Computed values

With r2SCAN, we obtain for a defect pair of a N dopant on an O site and a Si dopant on an Al site (N_O–Si_Al) in alpha-aluminium oxide (charge -2, C1 symmetry, local vibrational mode: the only one, shared by the defect's N and Si) (remark: its lab check passed, but had no case like this) a Δω_harm (²⁸Si→³⁰Si at defect Si) of -7.3 cm-1 and a ν_harm(¹⁵N) − ν_harm(¹⁴N) for isotopic substitution of the defect N of -21.8 cm-1.
Calculations on an O vacancy with added H near the interface of Al2O3 on Al0.25Ga0.75N(0001) (0.8 Å into the amorphous Al2O3 from interface 1, the Ga face, (0001), of Al0.25Ga0.75N against Al2O3) with HISS (remark: one site in one model; a metastable level in HSE06; the passivant doesn't stay bonded at the defect; the same calculation in HSE06 missed its lab check) yield an ε(+2/+1) − E_VBM, Al0.25Ga0.75N of 0.99 eV.
Calculations on the band of the skeletal bend at C bonded to C and three F (mixed with the antisymmetric C-F stretch of CF bonded to C and two F; skeletal bend at C bonded to C and two O; the 2nd highest in wavenumber of 4 such; one mode per cell) at the reacting site after the step OH* + CF3COOH → O2CCF3* + H2O on hydroxylated (-111) surface of monoclinic HfO2 with 2.3 terminal OH/nm² and 2.3 bridging OH/nm² (cell area 1.3 nm²) with PBEsol (remark: such values missed their lab check in r2SCAN+rVV10; the product may have lower forms) yield a band position (harmonic approximation) of 598 cm-1.
With r²SCAN+rVV10, we obtain for the band of the O-H stretch of hydrogen-bonded OH bonded to Al and Si (one mode per cell) at the reacting site after the step O-SiMe3* + AlCl3 → O-AlCl2* + SiMe3Cl (earlier: SiMe3(NMe2) binds at O-H and loses NMe2 as HNMe2) on α-cristobalite SiO2(101) slab bearing 4.9 single silanols (≡Si-OH) per square nanometer of surface (cell area 1.6 nm²) (remark: such values missed their lab check in r2SCAN+rVV10; the product may have lower forms) a band position (harmonic approximation) of 3352 cm-1 and an ω_harm (D in place of H) of 2441 cm-1.
With HSE06, we obtain for an Os dopant on an Al site (Os_Al) in aluminum nitride (charge -2, spin 3/2, about C3v symmetry, nucleus: Al with 4 N at 1.82 to 1.93 Å, 2.84 Å from the atom with the most spin, mean of 3 alike) a ²⁷Al C_Q of -6.29 MHz, a nuclear quadrupole coupling asymmetry η of 0.70, a local spin population from Voronoi analysis of 0.029 electrons, a N_s↑ − N_s↓ in the atom's PAW sphere of 0.001 electrons, an integrated p spin density inside the atomic PAW sphere of 0.003 electrons and a d-orbital spin population in the atom's PAW sphere of 0.005 electrons.
With B3LYP-D4/C-PCM, we obtain for the second transition state in the aqueous cleavage of the Ge-O bond of GeF3-OSi(OH)3 (a cluster model of a silicate of Ge) by HF with H3O⁺ (3 further explicit waters, etchant at 1 mol/L, its parts already together, associative path; at this point: Ge-O forms) a distance between the central Ge and the leaving O of 1.781 angstrom, a magnitude of the imaginary wavenumber of 60 cm-1, a Ge···O distance for the bond being formed of 3.063 angstrom and an angle of the bond being formed to the leaving-group bond of 75 degrees.
Calculations on C at the Σ11 (113)[1-10] symmetric tilt grain boundary in fcc Au (one solute atom per 0.71 nm²) with PBEsol (remark: only its sign in r2SCAN was checked against measurements) yield a Rice-Wang ΔW_sep per solute, no solute migration to a better surface site after cleavage (< 0 embrittling) of -0.54 eV.
Calculations on a defect pair of a Ga dopant on a Mg site and a Sc dopant on a Mg site (Ga_Mg–Sc_Mg) in magnesia (charge 0, atom: Ga with 6 O at 2.13 to 2.47 Å, part of the defect) with r2SCAN yield a net Bader charge on Ga in the ground state of 0.80 e.
Calculations on the etch step (*N)3SiF + HF(g) + HF(g) → (*N)2SiF2 + *NH + HF(g) (HF breaking the Si-N back bond, with a second HF as the proton's relay) on β-Si3N4(10-10) with surface group densities of 4.5 nm⁻² for NH2 and 4.5 nm⁻² for NH (1.32 nm² surface cell) with HSE06-D3(BJ)//r²SCAN+rVV10 yield a computed pre-reaction bandgap of the thin slab with surface states of 4.85 eV, an E_HOMO − E_vac of the slab before reaction of -5.67 eV, a lowest unoccupied level of the slab relative to the vacuum level before reaction of -0.82 eV, a computed thin-slab E_gap incl. surface states after reaction and desorption of any volatile product of 4.78 eV, a vacuum-aligned highest occupied level of the product slab, free of gaseous products of -5.63 eV and an E_LUMO of the reacted slab (E_vac = 0, any gas product removed) of -0.85 eV.
Calculations on the band of the antisymmetric Mo-O stretch of O bonded to C and three Mo (mixed with the skeletal bend at Mo bonded to 10 Mo and O; one mode per cell) at the reacting site before the step OMe* + H* → MeOH (earlier: MeOH dissociates at a bond to H) on clean Mo(110) (cell area 1.1 nm²) with rev-vdW-DF2 yield an average length of the stretching bonds of 2.212 angstrom.
With r2SCAN, we obtain for Ge on Si's site with added H near the interface of nitrided SiO2 on the polar faces of 4H-SiC (3.2 Å deep on the 4H-SiC side of interface 1, nitrided SiO2/Si-face 4H-SiC(0001)) (remark: one site in one model; not checked against measurements) an energy of the passivation reaction with atoms taken from or returned to H2 molecules, for a Fermi level in the middle of the 4H-SiC band gap (negative when exothermic) of 1.81 eV.
Calculations on an O atom (bonded to 3 In and 1 Ga; 3.15 Å from the defect) at interstitial H (charge -1; as a hydroxyl; nearest metals In at 2.5 Å, Ga at 2.7 Å, In at 2.8 Å, In at 2.8 Å and Ga at 2.9 Å) in amorphous In-Ga mixed oxide with a molar In-to-Ga ratio of 2:1 with LAK on r²SCAN geometries (remark: such values missed their lab check; a learned potential made the glass; it may ionize in a larger cell; metals trap two of the electrons, and in HSE06 such forms are almost never as stable as charge +1; includes a lasting rearrangement of the glass) yield a ¹⁷O QCC (C_Q) of 2.44 MHz.
With PBEsol, we obtain for antipolar orthorhombic Pbca ZrO2 (in-plane lattice fixed to the polar phase's (011) plane at -3% biaxial strain, most stable orientation of this phase) (remark: not checked against measurements) an energy relative to the polar orthorhombic Pca2_1 film of -14.4 meV per formula unit.
With r²SCAN+rVV10 on rescaled r²SCAN geometries, we obtain for the V_Ir–N complex in iridium dioxide (P4_2/mnm) (N with 1 O neighbours, host O displaced off lattice sites, vacancy formation included, N from N2 gas, removed Ir referenced to the pure element) (remark: not checked against measurements) a solution energy E_sol excluding zero-point energy of 5.13 eV and a solution energy E_sol with r²SCAN ZPE of 5.21 eV.
With r²SCAN on r²SCAN+rVV10 geometries, we obtain for a surface O atom (bonded to Zn, and to Si of the adsorbate; 0.1 Å above the adsorbate-free surface's top heavy atom) beside the adsorbed product of the step O-H* + SiH3(NiPr2) → O-SiH3* + HNiPr2 on hydroxylated wz-ZnO(0001) (5.6 μ-OH nm⁻²) (adsorption density 0.92 nm⁻²) (remark: the slab has an unscreened polarization field; the product may have lower forms) a net Bader charge of the oxygen atom in the ground state of -1.51 e and a final-state Bader charge of O, including the core-hole charge of -0.91 e.
Calculations on the third transition state in the aqueous cleavage of the Si-O bond of Si(OH)3-OSi(OSiH3)3 (a cluster model of SiO2) by H3PO4 (3 further explicit waters, etchant at 1 mol/L, associative path; at this point: Si-O breaks) with B3LYP-D4/C-PCM yield a distance between the central Si and the leaving O of 2.395 angstrom and a magnitude of the imaginary wavenumber of 76 cm-1.
With r²SCAN+rVV10//rev-vdW-DF2, we obtain for the reaction Ru(Me-amd)2(CO)2* → Ru(CH3NC(CH3)NCH2)(Me-amd)(CO)2* + H* on Ru(0001) precovered with 5.0 H per nm² (1.59 nm² cell, Me-amd: N,N'-dimethylacetamidinate) (remark: the same calculation in rev-vdW-DF2 missed its lab check on clean surfaces' barriers; the search may have missed a lower arrangement of the layer) an E_TS − E_IS, with the adsorbed reactant as initial state of 0.47 eV and a transition-state energy relative to the gas-phase reactant of -4.85 eV.
Calculations on the ligand-dissociation step Ir(cyclo[CCHCHCHCH])(CO)2* ⟶ Ir(CO)2* + cyclo[CCHCHCHCH]* at the Ir(100) surface with harmonic transition-state theory on optB88-vdW//rev-vdW-DF2 (remark: the same calculation in rev-vdW-DF2 missed its lab check on barriers) yield a log10(k_rev/s⁻¹) at 300 °C, per site at unit coverages of 10.0.
With ωB97X-D3(BJ), we obtain for gaseous In(NH2)(NHtBu)2⁻ (doublet, anion of: amidobis(tert-butylamido)indium) a Hirshfeld charge on In of 0.23 e, a Hirshfeld charge of the amido ligand of -0.34 e, a least positive Hirshfeld charge on one tert-butylamido ligand of -0.46 e, a most positive Hirshfeld charge on one tert-butylamido ligand of -0.43 e, an unpaired spin population on indium from Hirshfeld analysis of 0.67 and a net spin population on the amido moiety in the Hirshfeld scheme of 0.10.
With HSE06 ΔSCF on r²SCAN+rVV10 geometries, we obtain for a C atom (bonded to H, 2 C and O) of intact adsorbed AlMe2(OiPr) on Si(100)-(2×1) with the dangling bond of every dimer atom saturated by one F (adsorption density 0.85 nm⁻²) (remark: its lab check passed, but had no case like this; at best metastable, as a reacted form is lower; less sure, as electrons probably drifted into a level that the hole pulls down) a BE(C 1s) relative to E_vac of the surface prior to adsorption (single-line experimental calibration) of 293.03 eV.
Calculations on a defect pair of O on a lattice site and Sn on a lattice site (O_C–Sn_C) in carbon (Fd-3m) (energetically preferred configuration in each charge state) with DD-r²SCAN yield a P_min (q = +1, E_F at VBM), lowest principal value of the elastic dipole tensor P_ij (P > 0 for expansion) of 35.0 eV, an intermediate principal value of the elastic dipole tensor (positive = expansive) for charge state +1, Fermi level at the VBM of 52.1 eV and a maximum principal elastic dipole, charge +1, E_F − E_VBM = 0 (positive for expansion) of 73.5 eV.
With optB88-vdW//rev-vdW-DF2, we obtain for bond scission Si2Cl6* → SiCl2SiCl3* + Cl* on Ni/Si-terminated NiSi(111) bearing 1.9 coadsorbed dimethylaminopropoxide (dmap) per nm² (1.54 nm² cell, dmap: 1-dimethylamino-2-propoxide) (remark: the same calculation in rev-vdW-DF2 missed its lab check on clean surfaces' barriers; the layer has a lower arrangement that the search missed; the saddle is mainly another motion than the bond's breaking) an E_TS − E_IS, with the adsorbed reactant as initial state of 0.35 eV and a transition-state energy relative to the gas-phase reactant of -0.45 eV.
Calculations on vacancy-mediated migration of Rh in tantalum mononitride (P-6m2) (Ta-substitutional, in a pair with V_Ta, rich limits at Δμ_i = 0 or zero vacancy formation energy, whichever is reached first, without other compounds) with r2SCAN (remark: this method missed its lab check; diffusion in real samples may be far faster) yield a diffusion activation energy at the equilibrium vacancy concentration under Ta-rich conditions of 6.13 eV and a diffusion activation energy at the equilibrium vacancy concentration under N-rich conditions of 3.48 eV.
With r2SCAN, we obtain for a Mn dopant on a Hf site (Mn_Hf) in HZO (P-1) (ordered alloy) a Mn local moment for q = +1 (PAW sphere) of 2.89 μB, a Mn local moment for q = 0 (PAW sphere) of 2.92 μB, a Mn local moment for q = -1 (PAW sphere) of 3.74 μB and a Mn local moment for q = -2 (PAW sphere) of 4.52 μB.